{"compound": "isolated slab with 6 metal-atom layers built from bulk ferroelectric Pca21 HfO2 in the (001) orientation", "system": "P along c, adsorption of 1 NH2⁻ on the P+ surface and 1 H⁺ on the P− surface per 26 Å²", "method": "r2SCAN on r2SCAN+rVV10 geometries", "remark": "not checked against measurements; rough, as the bare film leaves this phase", "energy change from the bare film (per pair of charges put on the faces, taking up NH3, negative if favorable) [eV]": -0.136}
{"compound": "isolated slab with 8 metal-atom layers built from bulk ferroelectric Pca21 Hf0.5Zr0.5O2 in the (011) orientation", "system": "c-axis polarization, alternating hafnium and zirconium planes, uptake of 2 OH⁻ per 37 Å² on the positive face and as many H⁺ on the negative face", "method": "PBEsol on r2SCAN+rVV10 geometries", "remark": "not checked against measurements; includes the effect of the field from its faces' net charge; rough, as the bare film leaves this phase", "energy change from the bare film (per pair of charges put on the faces, taking up H2O, negative if favorable) [eV]": -0.735}
{"compound": "isolated slab with 8 metal-atom layers built from bulk ferroelectric Pca21 ZrO2 in the (101) orientation", "system": "polar along c, each face carrying 3 H2O per 37 Å² surface cell", "method": "LDA on r2SCAN+rVV10 geometries", "remark": "the same calculation in r2SCAN+rVV10 missed its lab check; includes the effect of the field from its faces' net charge; it may have no barrier to the lower form; only metastable", "energy change from the bare film (per H2O taken up, negative if favorable) [eV]": -1.780}